compound & space group & theory & volume [Å³/atom] \\
\hline
ThCr2Si2-type LaPd2As2 & - & PET-OMAD-S (machine-learned potential) & 19 \\
HfF2 & I4/mmm & PBEsol & 12 \\